First-principles data

In experiments on undoped SiO2 (amorphous, fused silica), the band gap is 9.0 eV (298 K). At the vdW-DF2 level, a hydrogen-for-oxygen substitution (site 4 of 8) in SiO2 (C2/m) (1 in 24) shows a theoretical widest band gap in the vicinity of the Fermi level of 3.644 eV and a theoretical ε(lowest unoccupied) − ε(highest occupied) of 0.995 eV.
According to MACE-MPA-0 (machine-learned potential), Pt2NiAg (P4/mmm) has an elastic modulus C44 of 64.93 GPa, a Poisson's ratio (Hill) of 0.345, an isotropic aggregate VP of 3.981 km/s, an isotropic aggregate VS of 1.937 km/s and a θD from elastic constants of 263.1 K.
According to PBEsol, L12 Ni3Sn (Pm-3m) has a D(E) averaged from about 0.4 eV below to about 0.4 eV above EF of 0.838 states/eV per atom.
At the PBEsol level, an aluminum-for-germanium substitution in BaAuGe (P2_13) (1 in 8) shows an energy of substitution of 0.2 eV.